LAK on r2SCAN geometries gives a Zn atom (bonded to 4 O; 4.00 Å from the defect) at interstitial H (charge -1; as H on metal; nearest metals Zn at 1.6 Å, In at 2.0 Å, Zn at 3.2 Å, Zn at 3.3 Å and In at 3.7 Å) in reduced-density amorphous InGaZnO4 (ρ = 5.53 g cm⁻³) (remark: such values missed their lab check; a learned potential made the glass; usually not the lowest form at this charge) a zinc-67 quadrupolar coupling C_Q of -10.5 MHz.